Computed values

FeCoPdNi in No. 99, (110) facet, thickness t = 5.4 Å by HSE => calculated band gap 0.00 eV
Bi2O2Se in No. 15, (001) facet, thickness t = 11.5 Å by HSE => electron affinity 3.97 eV